Simulation summary

According to r2SCAN+rVV10, the etch step (*Si)2(*SiH)SiH + HCl(g) → (*Si)2SiHCl + *SiH2 (HCl breaking the Si-Si dimer bond; biaxially strained by +2%) on Si(100)-(2×1), with one H on each dimer atom (1.23 nm² cell) (remark: its k-points omit Γ, so the gap may be too wide) has a highest occupied level of the slab (before the step, relative to vacuum) of -5.44 eV and a lowest unoccupied level of the slab (before the step, relative to vacuum) of -3.79 eV.

According to r2SCAN+rVV10, an inhibitor layer of CF3C2H4SH (bound by CF3C2H4SH + OH* → C3H4SF3* + H2O) on amorphous SiO2 with 4.1 OH per nm² (1.45 nm² cell, 0.7 molecules per nm²) (remark: one patch of a glass that a learned potential made; the slab has a lower form; this layer may not form) has a highest occupied level of the slab (relative to vacuum) of -6.86 eV and a lowest unoccupied level of the slab (relative to vacuum) of -2.06 eV.

According to HSE06-D3(BJ)//r2SCAN+rVV10, the (0001) face of beta-Si3N4 with a mixed termination of 6.0 Cl and 6.0 NH per square nanometre (1.50 nm² supercell) (remark: one edge is a state of the slab's back) has a highest occupied level of the slab (relative to vacuum) of -7.08 eV and a lowest unoccupied level of the slab (relative to vacuum) of -2.04 eV.